Simulation summary

YMn₂GeSi (I4mm, #107) by HSE06 -> average DOS within approximately ±0.2 eV of the Fermi level 0.235 states/eV per atom, spin polarization near the Fermi level -26.41 %, max. atomic spin moment m_s 4.106 Bohr magnetons
WMnFeAl (F4̄3m, #216) by BEEF-vdW -> average DOS within approximately ±0.2 eV of the Fermi level 0.215 states/eV per atom, mean magnitude of the group velocity on the Fermi surface 2.132 10⁵ m/s, Voigt–Reuss–Hill shear modulus 144.1 GPa, aggregate Young's modulus Y (VRH) 361.0 GPa, C11 427.2 GPa, C12 151.2 GPa
anti-NiAs-type RhB by LDA -> average DOS within approximately ±0.2 eV of the Fermi level 0.128 states/eV per atom
Ga₂GeS (R3̄m, #166), using the Sc₂GeS cell parameters by HSE06 -> average DOS within approximately ±0.2 eV of the Fermi level 0.382 states/eV per atom, mean magnitude of the group velocity on the Fermi surface 8.609 10⁵ m/s
Hf2Co (P-3m1), on the lattice of Hf2Ru by LDA -> average DOS within approximately ±0.2 eV of the Fermi level 1.446 states/eV per atom
ZrNi2In (P63/mmc) by LDA -> average DOS within approximately ±0.2 eV of the Fermi level 0.658 states/eV per atom
Co₃CuAl₂ (P4mm, #99), biaxially strained by -3% in the (001) plane by PBEsol -> average DOS within approximately ±0.2 eV of the Fermi level 0.743 states/eV per atom, spin polarization near the Fermi level -31.62 %, max. atomic spin moment m_s 1.353 Bohr magnetons, elastic strain energy 10.09 meV/atom, average in-plane normal stress (+ tensile, − compressive) -4.429 GPa
Au₂AgZn (P4/mmm, #123), at 16 GPa by HISS -> average DOS within approximately ±0.2 eV of the Fermi level 0.228 states/eV per atom, mean magnitude of the group velocity on the Fermi surface 12.02 10⁵ m/s
HfCo₂Ga (Fm3̄m, #225), ε = -3% along [111], all other strain components zero by revTPSS -> average DOS within approximately ±0.2 eV of the Fermi level 0.344 states/eV per atom, mean magnitude of the group velocity on the Fermi surface 3.919 10⁵ m/s, spin polarization near the Fermi level 92.89 %, max. atomic spin moment m_s 0.599 Bohr magnetons
RuCuZn (P4/nmm, #129) by vdW-DF-cx -> average DOS within approximately ±0.2 eV of the Fermi level 0.489 states/eV per atom
Nb₃C (Cmcm, #63), using the V₃C cell parameters by HSE12s -> average DOS within approximately ±0.2 eV of the Fermi level 0.353 states/eV per atom
La₃SeS₂ (P3̄m1, #164), using the Y₃SeS₂ cell parameters by r2SCAN+SOC -> average DOS within approximately ±0.2 eV of the Fermi level 0.466 states/eV per atom
MgLa₂Y (P4mm, #99) by r2SCAN+SOC -> average DOS within approximately ±0.2 eV of the Fermi level 1.173 states/eV per atom
TiNbVN₃ (Cm, #8) by r2SCAN+SOC -> average DOS within approximately ±0.2 eV of the Fermi level 0.573 states/eV per atom
CaZrSb₂ (R3m, #160) by HSE06 -> average DOS within approximately ±0.2 eV of the Fermi level 0.222 states/eV per atom, mean magnitude of the group velocity on the Fermi surface 5.590 10⁵ m/s
BaAlAu₂Zn (I4̄m2, #119), using the BaMgAu₂Zn cell parameters by WC -> average DOS within approximately ±0.2 eV of the Fermi level 0.494 states/eV per atom